Computed values

crystal  space group  case  theory  remark  result
tetragonal SnCd2GeAs4 (100) surface  I-42m  d_slab = 8.8 Å  r2SCAN  -  ionization potential 4.98 eV
Pt2Hf  -  (101) film, ~13 Å slab cut parallel to the {301} planes of the tetragonal parent structure  PBEsol  -  lattice constant a 3.421 Å; lattice constant b 9.295 Å; mean distance to the nearest neighbour 2.722 Å; height between the outermost atoms 11.44 Å
monoclinic Au2NiLa2  C2/m  -  PBEsol  -  volume 23.3 Å³/atom
rhombohedral Al3In3PAs5  R3  -  PBE0  -  computed widest gap near the Fermi level 2.276 eV; computed gap between filled and empty levels 2.276 eV
orthorhombic Pd3Co3Fe (010) surface  Imm2  d_slab = 3.5 Å  HSE06  doubtful: it includes the strain energy of another functional's geometry  surface energy 1.75 J/m2
tetragonal Ga2InPtLa (100) surface  P4/nmm  d_slab = 4.4 Å  optB88-vdW  doubtful: it includes the strain energy of another functional's geometry  surface energy 1.04 J/m2
monoclinic AlW6Nb  C2/m  -  r2SCAN+SOC  -  volume 16.0 Å³/atom
tetragonal RhMnZr2 (110) surface  P4/mmm  d_slab = 9.0 Å  HISS  -  computed band gap 0.00 eV
tetragonal TaMoVO6  P-421m  -  r2SCAN  -  lattice constant a 4.763 Å; lattice constant c 8.604 Å; density 7.212 g/cm³; mean distance to the nearest neighbour 1.936 Å; shortest distance between two atoms 1.887 Å
orthorhombic In2MgSr8  Immm  -  PBEsol  -  lowest optical phonon at the zone centre (negative if imaginary) 33.10 cm⁻¹
rhombohedral IrBaF6  R-3m  substitutional La impurity at the Ba site (LaBa), 1 out of 8  r2SCAN  -  net spin moment of the cell 7 μB; largest spin moment on one atom 0.568 μB
rhombohedral Hg3CdTe4  R3m  -  r2SCAN  -  lattice constant a 4.649 Å; lattice constant c 45.48 Å
tetragonal NbZrSi2As2  P4mm  substitutional Ti impurity at the Zr site (TiZr), 1 out of 4  r2SCAN-L  -  density of states within about 0.4 eV of the Fermi level 0.289 states/eV per atom
tetragonal ZnAgBa4  P4/mmm  -  PBEsol  -  formation energy -0.13 eV/atom
tetragonal Cu2BaP2 (101) surface  I4/mmm  d_slab = 11.3 Å  vdW-DF2  doubtful: it includes the strain energy of another functional's geometry  surface energy 0.57 J/m2
trigonal Al3AgNi2  P3m1  neutral antisite Ni on the Ag sublattice (NiAg), relative to the pure elements, supercell of 24 atoms  mBEEF  doubtful: it includes the strain energy of another functional's geometry  formation energy -0.07 eV